Calculated properties

Crystal; Space group; Case; Functional; Remark; Bulk defect level (0/-1) above E_v [eV]
Si; Fd3̄m; interstitial Zr at the full screw dislocation core, Burgers vector 1/2⟨110⟩, line along ⟨110⟩, core structure: glide set, reconstructed with a double period, one defect per 15.4 Å of line; HSE06 on r2SCAN geometries; not checked against measurements; 1.07
SiC; F4̄3m; Fe_Si substitutional defect in the Si core of a pure-edge Lomer dislocation, Burgers vector 1/2⟨110⟩, line along ⟨110⟩, glide plane (001), core structure: 5/7 ring, one defect per 12.3 Å of line; HSE06 on r2SCAN geometries; "not checked against measurements; the crystal between the cell's cores is strongly sheared"; 0.97